Simulation summary

r2SCAN run on ZrZnPbAl (Pmmm), (001)-plane biaxial strain: -0.8% finished: longest Pb bond length in the first coordination shell = 3.072 angstrom, out-of-plane strain ε⊥ for the (001) orientation = 0.938 %
LDA run on CdPo (cadmium polonide) (F-43m) finished: shear modulus (VRH average) = 10.88 GPa, VRH Young's modulus = 29.98 GPa, c11 = 48.93 GPa, c12 = 36.63 GPa, c44 = 15.95 GPa, Poisson's ratio νH in the Hill approximation = 0.377
r2SCAN run on In2GaAlN4 (Amm2), +1% [100] uniaxial strain finished: 50th-percentile optical transition energy = 6.626 eV, E_strained − E_unstrained = 0.828 meV per atom, σ (uniaxial, tension positive) = 2.152 GPa
HSE06 run on Pb2CdSSe2 (I4mm), (001)-plane biaxial strain: -1.6% (remark: doubtful) finished: calculated minimum vertical band gap = 1.238 eV